We ran r2SCAN+D4 on Hg3O2 (Cc) and found that its D_calc is 11.43 g cm⁻³ and its decomposition energy ΔEd (compound minus competing phases) is 22 meV atom⁻¹.

We ran r²SCAN on Ca3Mg6Si5 (P4mm) and found that its D_calc is 2.17 g cm⁻³, its E_coh is 3.21 eV per atom and its density of states at the Fermi level is 0.124 per eV per atom.

We ran r2SCAN+rVV10 on MgCdIn2 (P4/mmm) and found that its D_calc is 6.70 g cm⁻³, its decomposition energy ΔEd (compound minus competing phases) is 19 meV atom⁻¹, its E_coh is 2.17 eV per atom and its density of states at the Fermi level is 0.38 per eV per atom.

We ran r²SCAN on Li2O (I4_1/amd) and found that its D_calc is 1.54 g cm⁻³, its decomposition energy ΔEd (compound minus competing phases) is 102 meV atom⁻¹ and its E_coh is 3.87 eV per atom. Experimentally, Li2O (Fm-3m) has a density of 2.013 g/cm³ (given as specific gravity). Experimentally, Li2O (antifluorite, Fm-3m) has a cohesive energy of 279.5 kcal/mol.

When VTcN (P4/nmm) is calculated with r²SCAN, the D_calc is 8.50 g cm⁻³, the decomposition energy ΔEd (compound minus competing phases) is 55 meV atom⁻¹, the E_coh is 6.09 eV per atom and the density of states at the Fermi level is 0.51 per eV per atom.

When Sc2SbSe (Pmmn) is calculated with r²SCAN, the D_calc is 5.16 g cm⁻³, the decomposition energy ΔEd (compound minus competing phases) is 33 meV atom⁻¹, the E_coh is 4.74 eV per atom and the density of states at the Fermi level is 0.44 per eV per atom.

When RhBi3 (Pnma) is calculated with r2SCAN+rVV10, the D_calc is 11.25 g cm⁻³, the decomposition energy ΔEd (compound minus competing phases) is 41 meV atom⁻¹, the E_coh is 3.50 eV per atom and the density of states at the Fermi level is 0.53 per eV per atom. In the lab, RhBi3 (Pnma) shows a density of 11.34 g/cm³ (powder, 293 K, annealed at 250 C, immersion in CCl4).

We ran r²SCAN on CaNiO3 (Cmcm) and found that its D_calc is 4.90 g cm⁻³, its decomposition energy ΔEd (compound minus competing phases) is 86 meV atom⁻¹ and its E_coh is 4.89 eV per atom.